First-principles data

compound; system; theory; remark; result
interstitial boron at the Σ = 5 (310)[001] symmetrical tilt grain boundary in fluorite-type CoSi2; one segregated atom for every 0.89 nm² of boundary; PBEsol; not checked against measurements; segregation energy from an interstitial site in bulk CoSi2 (negative if bound) (most stable site) -2.42 eV
interstitial B at the Si-terminated CoSi2(111)/Ta-terminated WC-type TaN(0001) coincidence interface; one impurity atom per 0.86 nm², near-coincidence match of 7:12 surface cells, in-plane rotation 10.9°, misfit accommodated by straining TaN -2.2% and -2.2%; r2SCAN; "not checked against measurements; an idealized interface, with no sites tried inside the TaN"; segregation energy from an interstitial site in bulk CoSi2 (negative if bound) (most stable site) -2.63 eV
interstitial N at the coincidence interface of Si-terminated CoSi2(111) with bcc Ta(110); areal solute density 1/1.22 nm⁻², commensurate 5:8 surface cells, θ = 24.7°, ε(Ta) = 0.5%, -1.5%; PBEsol; "not checked against measurements; an idealized interface, with no sites tried inside the Ta"; segregation energy from an interstitial site in bulk CoSi2 (negative if bound) (most stable site) -3.78 eV
interstitial N at the coincidence interface of Si-terminated CoSi2(111) with two sheets of graphene; 1.10 nm² per solute atom, 3:7 coincidence of surface unit cells, 10.9° in-plane rotation, strain in graphene of 0.1% and 0.1%; RPBE+D4; "not checked against measurements; an idealized interface, with no sites tried inside the graphene"; segregation energy from an interstitial site in bulk CoSi2 (negative if bound) (most stable site) -1.21 eV
H interstitial at the coincidence-lattice interface between Si-terminated CoSi2(111) and Ru(0001); areal solute density 1/0.86 nm⁻², commensurate 7:13 surface cells, θ = 5.2°, ε(Ru) = 2%, 2%; RPBE; "not checked against measurements; an idealized interface, with no sites tried inside the Ru"; segregation energy from an interstitial site in bulk CoSi2 (negative if bound) (most stable site) -0.85 eV
interstitial F at the coincidence interface of Si-terminated CoSi2(111) with N-terminated wurtzite AlN(000-1); ground-state interstitial site, one solute per 1.10 nm² of interface, 9:13 surface-cell match, rotation angle 13.9°, AlN under 0.7% and 0.7% in-plane strain; r2SCAN; "not checked against measurements; an idealized interface, with no sites tried inside the AlN"; segregation energy from an interstitial site in bulk CoSi2 (negative if bound) -3.07 eV